Relaxed structures from a DFT study of the reaction Ta-O + CH3OH → Ta-OCH3 + H-O of one molecule with one Ta-O bond in amorphous Ta2O5

They can include metastable forms, forms that only their symmetry keeps from distorting, and reference structures, such as a clean host or a free molecule. Many lattices were held, and may come from another functional. Learned potentials proposed many of the starting structures, and made any amorphous part.

A cell of the film with the gas or its products, at a minimum along the reaction's path (1 C, 4 H, 76 O and 30 Ta atoms), relaxed in r2SCAN+rVV10:
111
Lattice="11.4141 -0.3485 -0.2164 -0.3485 11.3218 0.1298 -0.2164 0.1297 11.1286" pbc="T T T"
O 10.358 6.366 -0.062
O 8.644 4.134 0.254
Ta 5.026 10.136 0.413
Ta 0.347 0.02 0.478
Ta 8.582 0.421 0.511
O 6.165 5.413 0.732
O -0.093 3.541 1.071
O 6.829 10.649 1.112
Ta 10.392 4.815 1.179
O 7.827 1.92 1.304
Ta 6.923 3.678 1.34
O 8.9 8.183 1.343
O 10.303 0.666 1.44
O 5.213 2.94 1.593
O 4.503 0.2 1.734
O 1.466 1.485 1.811
O 4.465 8.917 1.785
Ta 3.389 2.393 1.864
O 0.675 5.832 1.947
O 2.782 4.128 2.107
O 0.402 10.232 2.146
O 9.404 5.847 2.571
Ta -0.045 2.445 2.703
O 4.212 6.443 2.704
O 9.972 3.504 2.781
Ta 2.399 5.928 2.783
O 2.012 7.848 2.857
O 7.383 4.125 3.016
O 6.886 8.012 2.975
Ta 8.836 7.721 3.208
O 10.721 7.913 3.336
Ta 5.084 8.131 3.331
O 3.641 1.83 3.633
Ta 1.004 9.224 3.621
Ta 4.481 0.048 3.671
O 8.763 9.701 3.857
O 2.516 10.373 3.875
O 10.602 0.981 3.95
H 5.838 5.804 3.966
O 0.966 3.258 4.066
O 5.309 9.901 4.068
O 6.195 1.142 4.198
Ta 9.019 4.571 4.244
O 7.836 6.218 4.252
O 2.141 5.659 4.621
O 10.842 4.893 4.797
C 6.521 6.084 4.775
O 8.485 2.878 4.912
O 4.07 7.871 5.042
Ta 9.637 10.832 5.018
O -0.033 10.225 5.107
H 6.24 6.988 5.322
H 6.494 5.271 5.498
O 9.315 7.736 5.541
Ta 7.048 1.894 5.604
O 1.271 8.114 5.63
O 4.144 0.046 5.747
Ta 0.901 4.269 5.739
H 8.593 8.346 5.786
O 8.602 0.507 5.938
O 2.599 3.232 6.146
O 5.744 3.186 6.114
Ta 2.907 6.934 6.139
O 8.756 5.096 6.201
O 4.193 5.441 6.254
Ta -0.245 8.88 6.694
O 9.869 9.933 6.767
O -0.06 3.379 7.05
Ta 4.137 3.7 6.992
O 6.504 0.668 7.132
O 1.586 5.601 7.103
O 7.307 7.667 7.171
Ta 8.759 6.473 7.394
Ta 4.389 11.239 7.548
O 10.558 7.044 7.606
O 7.949 2.59 7.736
O 5.176 9.5 7.818
O 3.132 7.359 7.948
Ta 8.503 0.642 7.977
O 0.833 9.486 8.04
O 10.291 0.994 8.068
O 4.288 1.833 8.057
O 1.752 2 8.582
O 7.653 10.245 8.62
O 2.789 10.804 8.598
O 3.883 4.573 8.709
O 8.067 5.305 8.735
Ta 6.563 8.624 8.775
Ta 0.066 2.853 8.956
Ta 2.16 5.987 9.125
O 5.785 6.812 9.223
O 9.959 3.483 9.418
Ta 8.091 3.565 9.415
O 8.467 7.951 9.439
O 1.048 4.51 9.452
Ta 3.133 1.259 9.613
O 1.307 7.512 9.817
Ta 1.711 9.445 9.769
O 8.154 1.347 9.903
O 6.202 3.718 10.058
O 4.874 0.349 10.158
Ta 5.117 5.415 10.191
O -0.012 1.655 10.492
O 5.966 9.117 10.495
O 3.337 9.254 10.617
O 3.35 5.957 10.666
O 1.583 11.272 10.748
O -0.056 9.532 10.765
Ta 9.609 8.273 10.855
O 3.103 2.446 11.016
O 9.353 10.428 11.019

A cell of the film after the reaction (1 C, 4 H, 76 O and 30 Ta atoms), relaxed in r2SCAN+rVV10:
111
Lattice="11.4141 -0.3485 -0.2164 -0.3485 11.3218 0.1298 -0.2164 0.1297 11.1286" pbc="T T T"
O 10.319 6.369 -0.038
O 8.612 4.153 0.274
Ta 5.023 10.151 0.413
Ta 0.32 0.034 0.472
Ta 8.556 0.457 0.519
O 6.16 5.444 0.709
O 11.273 3.212 0.897
O 6.836 10.642 1.105
Ta 10.353 4.83 1.215
O 7.774 1.941 1.324
O 8.829 8.196 1.331
O 10.271 0.683 1.441
Ta 6.882 3.71 1.355
O 5.17 2.99 1.588
O 4.532 0.147 1.726
O 4.481 8.866 1.74
O 1.438 1.56 1.843
Ta 3.326 2.451 1.871
O 0.623 5.865 1.988
O 2.719 4.172 2.117
O 0.456 10.345 2.149
O 9.365 5.859 2.624
Ta -0.103 2.442 2.744
O 4.188 6.421 2.712
O 9.925 3.514 2.821
Ta 2.357 5.976 2.8
O 2.012 7.893 2.852
O 6.866 7.96 2.905
O 7.325 4.179 3.042
O 10.711 8.017 3.131
Ta 8.798 7.732 3.207
Ta 5.073 8.108 3.303
O 3.653 1.839 3.607
Ta 0.976 9.26 3.616
Ta 4.477 0.044 3.658
O 10.538 0.909 3.941
O 2.505 10.404 3.888
H 5.816 5.828 4.019
O 8.683 9.601 3.973
O 5.297 9.881 4.027
O 0.897 3.245 4.121
O 6.195 1.123 4.204
Ta 8.943 4.571 4.273
O 7.807 6.283 4.344
O 2.096 5.675 4.63
O 10.802 4.947 4.81
C 6.479 6.156 4.827
O 8.456 2.857 4.902
O 4.037 7.877 5.022
H 10.334 6.618 5.142
O -0.067 10.222 5.126
Ta 9.571 10.784 5.068
H 6.185 7.081 5.329
O 9.764 7.396 5.386
Ta 7.016 1.892 5.616
H 6.442 5.378 5.588
O 1.263 8.127 5.604
O 4.159 0.053 5.747
Ta 0.86 4.29 5.765
O 8.592 0.514 5.974
O 5.713 3.195 6.091
Ta 2.892 6.947 6.134
O 2.556 3.26 6.165
O 8.725 5.051 6.224
O 4.159 5.447 6.25
Ta -0.221 8.89 6.725
O 9.793 9.812 6.766
Ta 4.113 3.704 6.993
O -0.105 3.409 7.071
O 1.542 5.636 7.112
O 7.392 7.724 7.12
O 6.492 0.706 7.162
Ta 8.778 6.504 7.36
Ta 4.386 11.238 7.553
O 7.942 2.636 7.748
O 10.536 7.128 7.723
O 5.189 9.511 7.776
O 3.117 7.371 7.946
Ta 8.487 0.69 8.014
O 0.893 9.499 8.049
O 10.288 0.992 8.082
O 4.272 1.856 8.052
O 1.741 2.025 8.59
O 7.646 10.288 8.627
O 2.794 10.834 8.611
O 3.874 4.59 8.704
O 8.095 5.368 8.737
Ta 6.583 8.644 8.753
Ta 0.056 2.873 8.981
Ta 2.147 6.014 9.131
O 5.792 6.829 9.163
O 9.954 3.513 9.439
Ta 8.089 3.627 9.414
O 1.047 4.526 9.465
O 8.437 7.987 9.464
Ta 3.13 1.277 9.61
O 1.299 7.528 9.844
Ta 1.696 9.464 9.796
O 8.143 1.398 9.921
O 6.193 3.755 10.036
O 4.874 0.37 10.158
Ta 5.12 5.45 10.161
O -0.019 1.706 10.52
O 5.953 9.14 10.451
O 3.33 9.279 10.615
O 3.358 5.99 10.653
O 1.552 11.299 10.736
O -0.072 9.541 10.797
Ta 9.582 8.279 10.876
O 3.089 2.443 11.034
O 9.337 10.452 11.018

A cell of the film with the gas or its products, at a minimum along the reaction's path (1 C, 4 H, 76 O and 30 Ta atoms), relaxed in r2SCAN+rVV10:
111
Lattice="10.9757 0.3254 0.1783 0.3258 10.6961 0.3065 0.1779 0.3026 11.4036" pbc="T T T"
O 1.376 10.527 0.339
O 0.997 4.401 0.412
O 10.463 2.387 0.499
O 7.227 2.273 0.645
Ta 4.293 5.958 0.639
O 7.341 7.628 1.139
O 3.342 4.46 1.215
O 10.252 6.836 1.158
O 2.24 6.939 1.376
Ta 5.944 8.878 1.407
O 6.99 10.423 1.378
Ta 0.36 0.69 1.586
O 9.337 0.631 1.747
O 4.789 1.516 1.811
O 1.687 1.982 1.813
O 7.818 5.181 1.776
O 4.003 9.063 1.968
Ta 1.848 3.822 2.212
O 5.054 6.384 2.382
Ta 2.453 8.304 2.701
O 1.446 9.858 2.825
O 11.062 4.706 2.971
O 6.221 8.648 3.337
O 8.672 2.867 3.414
O 3.413 3.097 3.38
Ta 7.854 4.541 3.459
O 0.748 7.336 3.526
Ta 8.717 0.957 3.598
Ta 5.068 2.006 3.638
O 6.153 3.511 3.592
O 6.778 0.892 3.689
O 10.777 1.351 3.69
O 2.139 5.076 3.766
Ta 0.263 5.732 4.214
O 9.206 5.814 4.194
O 3.405 7.673 4.16
Ta 5.115 6.776 4.308
O 8.742 9.737 4.455
O 6.863 5.89 4.615
O 1.327 2.688 4.857
Ta 6.739 9.529 5.024
O 5.109 10.75 5.105
O 4.237 5.335 5.198
Ta 2.823 3.825 5.251
Ta 0.337 1.064 5.438
O 4.229 2.353 5.436
O 9.204 0.957 5.481
O 5.632 8.088 5.613
O 2.125 0.46 5.941
H 3.235 8.879 5.913
O 8.573 4.226 6.036
O 1.179 5.222 5.996
O 10.263 6.941 5.987
Ta 8.302 6.228 6.095
H 1.787 7.871 6.059
O 8.107 8.184 6.096
O 11.261 10.039 6.08
H 3.611 6.428 6.17
Ta 3.926 0.593 6.547
Ta 9.476 9.662 6.477
C 2.681 8.224 6.568
O 7.364 10.498 6.596
O 3.556 7.11 6.899
O 10.634 2.418 6.993
O 2.899 3.537 7.141
O 6.754 6.094 7.25
O 8.097 2.11 7.495
H 2.407 8.732 7.485
O 5.339 1.508 7.668
Ta 11.084 6.359 7.735
Ta 9.217 3.608 7.769
O 4.661 9.725 7.751
O 9.17 5.783 7.852
O 10.37 8.296 8.012
Ta 7.013 0.74 8.098
O 2.964 1.176 8.296
O 1.696 6.747 8.266
O 9.172 10.396 8.259
O 11.04 4.461 8.439
O 4.669 4.641 8.557
Ta 3.377 6.128 8.792
O 0.729 10.46 8.834
O 7.577 4.055 8.895
Ta 3.352 3.011 8.961
Ta 6.482 5.501 9.038
O 5.026 7.222 8.998
O 6.828 9.665 9.2
O 2.377 4.552 9.516
Ta 1.736 0.308 9.614
Ta 5.123 9.08 9.644
O 9.724 2.791 9.662
Ta 10.259 9.433 9.679
O 1.651 2.334 9.908
O 3.277 9.568 9.884
O 7.223 1.358 9.956
O 11.143 6.258 10.038
O 7.592 6.529 10.126
O 4.598 2.47 10.344
Ta 11.124 4.224 10.463
O 0.826 8.438 10.519
O 3.063 6.678 10.588
O 9.219 8.246 10.578
O 5.552 5.306 10.949
O 9.756 10.857 10.909
Ta 8.955 1.863 11.191
O 9.47 4.885 11.151
O 5.377 10.491 11.182
Ta 1.027 6.779 11.378
O 5.218 8.041 11.377
Ta 5.833 1.506 11.503
Ta 8.706 6.676 11.674

A cell of the film with the gas or its products, at a minimum along the reaction's path (1 C, 4 H, 76 O and 30 Ta atoms), relaxed in r2SCAN+rVV10:
111
Lattice="10.9757 0.3254 0.1783 0.3258 10.6961 0.3065 0.1779 0.3026 11.4036" pbc="T T T"
O 1.066 4.5 0.303
O 10.428 2.407 0.524
Ta 4.447 5.961 0.607
O 1.369 10.446 0.554
O 7.202 2.117 0.703
O 10.41 6.897 0.972
O 2.143 7.299 1.243
O 7.574 7.58 1.253
O 3.329 4.738 1.446
O 6.726 10.239 1.364
O 8.076 5.038 1.539
Ta 0.328 0.741 1.704
O 4.668 1.521 1.697
Ta 6.007 8.573 1.668
O 9.284 0.653 1.811
O 1.578 2.126 1.8
O 4.09 9.058 2.021
Ta 1.771 3.965 2.187
O 5.204 6.51 2.372
O 10.986 4.877 2.845
Ta 2.443 8.456 2.756
O 1.656 10.116 3.088
O 6.028 3.807 3.151
Ta 7.825 4.617 3.286
Ta 5.053 2.252 3.369
O 3.293 3.18 3.371
O 0.767 7.472 3.433
O 8.536 2.94 3.54
O 6.254 8.528 3.6
Ta 8.555 0.97 3.661
O 6.629 1.163 3.711
O 10.619 1.423 3.725
O 2.018 5.096 3.869
O 3.385 7.612 4.134
O 9.149 5.836 4.162
Ta 11.141 6.185 4.294
Ta 5.011 6.595 4.403
O 8.504 9.79 4.528
O 6.857 5.854 4.603
O 1.319 2.572 4.807
O 4.278 2.212 5.224
O 4.235 5.105 5.189
Ta 2.766 3.726 5.274
Ta 6.458 9.303 5.351
O 4.941 10.442 5.359
O 9.135 0.953 5.516
Ta 0.265 1.058 5.458
O 0.587 4.925 5.814
O 10.165 7.229 5.83
O 5.425 7.766 5.844
H 0.908 8.463 5.994
O 11.18 10.019 5.968
O 2.027 0.458 6.057
Ta 8.361 6.204 6.079
H 2.952 9.03 6.125
O 8.569 4.263 6.152
O 1.478 7.64 6.283
O 7.93 8.186 6.315
Ta 9.352 9.642 6.452
Ta 3.819 0.726 6.596
O 7.3 10.56 6.628
C 2.654 8.259 6.822
H 3.472 7.549 6.863
O 10.608 2.446 7.004
O 2.949 2.917 7.068
O 2.365 5.591 7.231
O 6.855 6.038 7.303
Ta 0.35 6.162 7.348
O 8.069 2.193 7.603
O 5.241 1.645 7.772
O 9.436 5.871 7.759
H 2.427 8.697 7.798
O 4.726 9.772 7.783
Ta 9.318 3.7 7.853
O 10.421 8.402 7.938
Ta 6.962 0.818 8.073
O 9.151 10.47 8.214
O 3.007 0.858 8.519
O 4.627 4.512 8.59
O 11.137 4.491 8.56
Ta 3.261 5.881 8.831
O 0.74 10.511 8.821
O 4.879 7.099 8.892
Ta 3.406 2.724 9.003
O 7.71 4.181 8.968
Ta 6.439 5.491 9.052
O 1.205 6.522 9.201
O 6.904 9.655 9.182
Ta 5.178 9.053 9.544
O 2.388 4.255 9.586
Ta 10.254 9.53 9.565
O 9.744 2.771 9.711
O 3.254 9.237 9.928
O 7.21 1.35 9.972
O 1.702 2.067 10.011
Ta 2.057 10.669 10.09
O 7.491 6.583 10.159
Ta 0.377 3.694 10.274
O 4.612 2.546 10.438
O 9.373 8.137 10.369
O 0.845 8.737 10.549
O 3.155 6.505 10.703
O 9.893 5.23 10.776
O 5.209 10.635 10.8
O 9.67 10.796 10.941
O 5.617 5.151 11.012
Ta 8.931 1.813 11.22
Ta 1.198 6.992 11.23
Ta 5.774 1.357 11.418
O 5.363 8.039 11.405
Ta 8.836 6.696 11.545

A cell of the film with the gas or its products, at a minimum along the reaction's path (1 C, 4 H, 76 O and 30 Ta atoms), relaxed in r2SCAN+rVV10:
111
Lattice="10.9757 0.3254 0.1783 0.3258 10.6961 0.3065 0.1779 0.3026 11.4036" pbc="T T T"
O 1.083 4.342 0.302
O 10.485 2.26 0.432
O 1.535 10.436 0.367
Ta 4.258 5.958 0.544
O 7.201 2.013 0.74
O 10.336 6.757 1.129
O 6.476 10.118 1.236
O 3.414 4.456 1.278
O 2.291 6.95 1.348
O 7.585 7.555 1.307
Ta 0.402 0.564 1.572
O 7.824 5.097 1.725
Ta 5.963 8.382 1.732
O 9.381 0.559 1.762
O 4.698 1.494 1.763
O 1.646 1.939 1.761
Ta 1.845 3.78 2.124
O 5.182 6.484 2.074
O 4.037 9.014 2.11
Ta 2.554 8.171 2.812
O 1.494 9.713 2.825
O 11.093 4.71 2.901
O 3.283 2.9 3.404
O 8.643 2.921 3.427
Ta 7.751 4.58 3.441
Ta 5.067 1.977 3.545
O 6.092 3.534 3.47
O 6.782 0.884 3.582
Ta 8.781 1.023 3.581
O 0.852 7.227 3.646
O 10.813 1.264 3.681
O 2.192 4.981 3.745
O 6.212 8.411 3.704
Ta 0.311 5.61 4.245
O 9.175 5.784 4.196
O 3.682 7.473 4.203
O 8.715 9.835 4.47
O 6.746 5.942 4.627
O 1.13 2.727 4.84
Ta 6.753 9.78 5.013
O 5.111 10.951 5.099
Ta 2.753 3.666 5.197
Ta 5.192 6.981 5.234
O 4.447 2.536 5.386
O 9.197 1.03 5.466
Ta 0.291 1.06 5.484
O 4.085 5.217 5.566
H 3.357 5.816 5.882
H 3.518 9.127 5.95
O 2.161 0.584 5.976
O 8.481 4.214 6.049
O 1.286 5.116 6.021
O 10.326 6.764 6.008
H 2.002 8.194 5.991
Ta 8.331 6.232 6.082
O 8.243 8.182 6.091
O 5.704 8.543 6.085
O 11.248 10.091 6.171
C 2.913 8.444 6.535
Ta 3.887 1.05 6.622
Ta 9.439 9.716 6.567
O 7.432 10.557 6.629
O 3.687 7.232 6.771
O 2.871 2.99 7.034
O 10.552 2.357 7.054
O 6.566 6.208 7.064
O 7.913 2.03 7.508
H 2.643 8.903 7.48
Ta 9.03 3.48 7.752
Ta 11.075 6.29 7.776
O 5.242 2.027 7.88
O 9.039 5.872 7.87
O 5.161 10.333 7.859
O 10.32 8.317 7.994
Ta 6.687 0.697 8.14
O 1.687 6.87 8.056
O 9.13 10.453 8.321
O 10.902 4.428 8.396
O 4.619 4.743 8.393
O 3.036 1.119 8.457
Ta 3.374 6.251 8.632
O 7.442 4.089 8.833
O 5.035 7.304 8.945
O 0.682 10.515 8.936
Ta 3.452 3.021 8.984
Ta 6.451 5.61 8.969
O 2.342 4.586 9.171
O 6.947 9.611 9.344
O 3.205 9.355 9.528
O 9.617 2.766 9.643
Ta 5.152 9.173 9.676
Ta 10.209 9.433 9.661
O 7.12 1.348 9.949
O 1.676 2.343 9.908
Ta 2.143 10.876 9.931
O 11.208 6.231 9.961
O 7.576 6.505 10.161
Ta 11.18 4.129 10.385
O 4.545 2.691 10.495
O 3.024 6.66 10.479
O 0.822 8.446 10.504
O 9.265 8.158 10.556
O 5.01 10.808 10.738
O 5.487 5.345 10.765
O 9.655 10.775 10.977
Ta 8.934 1.806 11.18
O 9.548 4.831 11.152
Ta 1.076 6.784 11.303
O 5.236 8.175 11.383
Ta 5.715 1.41 11.46
Ta 8.794 6.587 11.65

A cell of the film after the reaction (1 C, 4 H, 76 O and 30 Ta atoms), relaxed in r2SCAN+rVV10:
111
Lattice="10.9757 0.3254 0.1783 0.3258 10.6961 0.3065 0.1779 0.3026 11.4036" pbc="T T T"
O 1.086 4.375 0.331
O 10.493 2.279 0.439
O 1.546 10.472 0.391
Ta 4.271 6.027 0.544
O 7.195 2.068 0.737
O 6.506 10.16 1.108
O 10.351 6.788 1.167
O 3.412 4.546 1.307
O 7.609 7.582 1.265
O 2.305 7.031 1.362
Ta 0.409 0.601 1.596
Ta 6.011 8.44 1.695
O 9.389 0.601 1.792
O 4.716 1.512 1.771
O 1.634 1.997 1.786
O 7.852 5.138 1.767
O 5.244 6.542 2.036
Ta 1.872 3.832 2.158
O 4.089 9.047 2.171
Ta 2.594 8.209 2.839
O 1.545 9.758 2.84
O 11.136 4.779 2.957
O 3.314 2.988 3.399
O 8.671 2.962 3.457
O 6.109 3.556 3.535
Ta 7.759 4.61 3.48
O 6.424 8.651 3.548
O 6.799 0.931 3.607
Ta 8.784 1.055 3.611
Ta 5.066 1.996 3.555
O 10.824 1.27 3.71
O 0.899 7.302 3.701
O 2.228 5.055 3.819
O 9.191 5.83 4.228
O 3.758 7.361 4.176
Ta 0.321 5.69 4.287
O 8.754 9.876 4.534
O 6.753 6.038 4.622
O 4.778 0.265 4.781
O 1.192 2.69 4.83
Ta 6.749 9.798 5.023
Ta 2.713 3.72 5.223
O 4.383 2.507 5.384
Ta 5.108 6.866 5.361
Ta 0.28 1.067 5.51
O 9.206 1.078 5.503
O 4.378 4.99 5.67
H 1.989 8.129 5.948
H 3.514 9.062 5.921
O 2.137 0.554 6.017
O 1.224 5.112 6.047
O 10.315 6.85 6.032
O 5.677 8.521 5.984
O 8.424 4.263 6.052
Ta 8.318 6.29 6.077
O 8.2 8.229 6.139
H 4.971 4.449 6.223
O 11.24 10.113 6.213
C 2.891 8.39 6.503
Ta 3.856 1.046 6.629
Ta 9.422 9.755 6.598
O 7.438 10.61 6.652
O 3.646 7.168 6.775
O 10.559 2.446 7.036
O 2.854 3.03 7.053
O 6.532 6.206 7.074
H 2.61 8.868 7.435
O 7.913 2.076 7.519
Ta 9.02 3.528 7.754
Ta 11.04 6.34 7.805
O 5.14 10.33 7.834
O 5.226 2.042 7.868
O 9.015 5.902 7.867
O 10.295 8.355 8.031
Ta 6.682 0.732 8.136
O 1.661 6.895 8.088
O 10.882 4.482 8.437
O 4.604 4.753 8.392
O 9.12 10.5 8.354
O 3.018 1.143 8.464
Ta 3.349 6.259 8.643
O 7.425 4.123 8.844
O 5.01 7.325 8.939
Ta 3.426 3.039 8.998
Ta 6.445 5.646 9.006
O 0.661 10.565 8.965
O 2.323 4.608 9.207
O 6.927 9.651 9.347
O 3.176 9.371 9.498
O 9.61 2.795 9.642
Ta 5.125 9.217 9.664
Ta 10.192 9.483 9.694
O 7.116 1.401 9.942
O 1.668 2.366 9.925
Ta 2.138 10.891 9.95
O 11.179 6.276 10.003
O 7.596 6.521 10.175
Ta 11.188 4.158 10.414
O 4.534 2.732 10.497
O 3.006 6.691 10.49
O 0.818 8.499 10.534
O 9.277 8.181 10.572
O 4.968 10.859 10.706
O 5.472 5.374 10.766
O 9.629 10.81 11.013
Ta 8.929 1.856 11.187
O 9.547 4.825 11.188
Ta 1.079 6.833 11.319
Ta 5.718 1.449 11.444
O 5.192 8.227 11.362
Ta 8.827 6.602 11.665

A cell of the film after the gas was taken out (75 O and 30 Ta atoms), relaxed in r2SCAN+rVV10:
105
Lattice="10.9757 0.3254 0.1783 0.3258 10.6961 0.3065 0.1779 0.3026 11.4036" pbc="T T T"
O 0.995 4.476 0.425
O 1.329 10.549 0.353
O 10.459 2.448 0.488
O 7.24 2.297 0.604
Ta 4.264 5.985 0.716
O 10.252 6.877 1.111
O 3.319 4.465 1.226
O 7.339 7.672 1.159
O 2.261 6.999 1.402
Ta 5.917 8.899 1.423
O 6.978 10.447 1.434
Ta 0.342 0.726 1.591
O 9.305 0.696 1.728
O 7.845 5.174 1.748
O 4.777 1.544 1.805
O 1.667 2.017 1.812
O 4.011 9.031 2.033
Ta 1.826 3.854 2.23
O 4.949 6.38 2.51
Ta 2.442 8.327 2.817
O 1.486 9.913 2.84
O 11.032 4.734 2.974
O 3.391 3.144 3.388
O 6.235 8.704 3.362
O 8.629 2.922 3.481
Ta 7.786 4.59 3.465
O 0.727 7.365 3.491
Ta 8.66 1.001 3.582
Ta 5.033 2.043 3.631
O 6.094 3.572 3.559
O 6.745 0.987 3.706
O 10.729 1.36 3.676
O 2.125 5.109 3.78
O 9.179 5.831 4.221
Ta 11.207 6.085 4.381
O 3.334 7.768 4.357
O 8.699 9.773 4.43
Ta 4.968 6.712 4.476
O 6.819 5.917 4.654
O 1.33 2.625 4.798
Ta 6.673 9.462 5.055
O 5.076 10.69 5.104
Ta 2.771 3.812 5.281
Ta 0.329 1.048 5.412
O 4.169 2.304 5.429
O 4.169 5.292 5.363
O 9.188 0.96 5.476
O 5.583 8.037 5.713
O 2.09 0.399 5.922
O 1.028 5.061 5.929
O 10.297 7.035 5.986
O 11.256 10.018 6.019
O 8.536 4.234 6.079
Ta 8.349 6.235 6.119
O 8.091 8.195 6.089
Ta 9.468 9.684 6.375
Ta 3.88 0.494 6.516
O 7.342 10.53 6.568
O 10.648 2.438 6.965
O 2.834 3.468 7.164
O 6.833 6.123 7.316
O 8.131 2.102 7.558
O 2.185 6.613 7.64
O 5.298 1.447 7.661
Ta 11.23 6.396 7.719
O 4.555 9.625 7.738
Ta 9.276 3.621 7.777
O 9.308 5.781 7.817
Ta 7.005 0.727 8.064
O 10.627 8.249 8.076
O 9.145 10.286 8.209
O 2.945 1.081 8.295
O 11.116 4.477 8.47
O 4.689 4.565 8.542
O 0.704 10.479 8.789
Ta 3.379 2.889 8.938
O 7.632 4.092 8.915
Ta 3.375 5.989 8.896
O 4.941 7.172 8.898
Ta 6.471 5.476 9.058
O 6.767 9.654 9.154
O 2.44 4.431 9.622
Ta 5.091 9.029 9.627
Ta 10.28 9.435 9.641
O 9.756 2.818 9.665
O 0.551 6.061 9.685
O 1.667 2.263 9.896
Ta 2.028 10.944 9.931
O 7.228 1.32 9.952
O 3.28 9.543 9.954
O 7.507 6.544 10.18
O 4.615 2.404 10.331
Ta 11.232 4.241 10.453
O 9.242 8.205 10.503
O 3.047 6.684 10.626
O 0.843 8.546 10.57
O 5.46 5.33 10.949
O 9.76 10.852 10.886
O 9.625 5.091 10.979
Ta 8.966 1.864 11.16
O 5.408 10.452 11.203
Ta 1.068 6.866 11.389
O 5.218 8.017 11.375
Ta 5.858 1.486 11.512
Ta 8.689 6.72 11.675

A cell of the film with the gas or its products, at a minimum along the reaction's path (1 C, 4 H, 76 O and 30 Ta atoms), relaxed in r2SCAN+rVV10:
111
Lattice="10.9757 0.3254 0.1783 0.3258 10.6961 0.3065 0.1779 0.3026 11.4036" pbc="T T T"
O 1.15 4.464 0.352
O 1.472 10.669 0.425
O 10.54 2.46 0.5
O 7.294 2.049 0.738
Ta 4.415 5.765 0.824
O 2.092 8.271 0.883
O 10.536 6.951 1.018
O 3.637 4.156 1.209
H 3.998 9.61 1.16
O 6.577 10.122 1.466
O 8.096 5.111 1.595
O 7.848 7.624 1.559
Ta 0.418 0.758 1.684
O 4.865 1.777 1.667
O 9.385 0.758 1.765
O 2.268 6.165 1.784
O 1.606 2.173 1.91
Ta 6.258 8.362 1.996
O 4.033 9.238 2.088
Ta 1.926 4.082 2.217
H 3.134 0.466 2.348
O 5.28 6.481 2.482
Ta 2.091 8.081 2.756
O 1.424 9.846 2.9
O 11.051 4.763 2.99
C 4.021 10.323 3.052
H 5.058 10.567 3.235
O 6.081 3.896 3.296
Ta 5.166 2.315 3.443
O 3.364 3.205 3.407
Ta 7.884 4.695 3.359
O 8.661 3.052 3.54
Ta 8.659 1.049 3.611
O 0.555 7.31 3.557
O 6.749 1.255 3.674
O 10.717 1.375 3.768
O 2.093 5.07 3.967
O 3.399 7.559 4.025
O 6.112 8.513 3.968
H 3.574 9.951 3.962
O 9.192 5.856 4.271
O 8.955 9.864 4.329
Ta 11.176 5.967 4.5
Ta 4.976 6.549 4.587
O 6.867 5.902 4.717
O 1.37 2.509 4.855
O 4.332 2.268 5.282
Ta 2.777 3.672 5.304
O 5.058 10.644 5.309
O 4.219 5.055 5.356
Ta 0.28 1.029 5.519
O 9.116 1.064 5.528
Ta 6.082 9.193 5.936
O 0.926 4.894 6.025
O 10.304 7.05 6.045
O 2.1 0.425 6.073
O 7.953 8.228 6.148
O 11.2 10.069 6.128
O 8.567 4.282 6.219
Ta 8.402 6.227 6.211
O 5.127 7.536 6.159
Ta 9.349 9.757 6.238
Ta 3.871 0.756 6.597
O 7.35 10.55 6.599
O 10.642 2.514 7.016
O 2.983 2.949 7.127
O 6.938 6.177 7.443
O 2.406 6.418 7.372
O 4.955 9.71 7.524
Ta 0.398 6.09 7.623
O 8.161 2.143 7.689
O 5.352 1.629 7.76
Ta 9.351 3.696 7.924
O 9.431 5.809 7.912
Ta 7.039 0.773 8.103
O 10.786 8.224 8.144
O 9.142 10.287 8.172
O 0.25 4.2 8.439
O 3.173 0.834 8.538
O 4.671 4.629 8.595
O 0.727 10.66 8.819
Ta 3.321 6.035 8.944
Ta 3.52 2.769 9.007
O 7.679 4.15 9.007
O 4.993 7.153 9.064
Ta 6.492 5.524 9.168
O 6.782 9.695 9.304
O 1.232 6.357 9.523
O 2.515 4.319 9.583
O 3.3 9.164 9.64
Ta 10.334 9.498 9.557
O 9.797 2.832 9.725
O 1.791 2.132 9.899
Ta 5.182 9.003 9.915
O 7.239 1.26 10.021
Ta 2.115 10.651 9.997
Ta 0.524 3.728 10.338
O 7.594 6.597 10.275
O 4.773 2.507 10.392
O 0.945 8.75 10.394
O 9.353 8.254 10.493
O 9.957 5.251 10.837
O 3.319 6.597 10.837
O 9.795 10.844 10.942
O 5.715 5.26 11.069
O 4.96 10.609 11.081
Ta 9.044 1.829 11.217
Ta 1.395 7.068 11.422
Ta 5.859 1.349 11.484
Ta 8.986 6.684 11.592
O 5.468 8.086 11.68
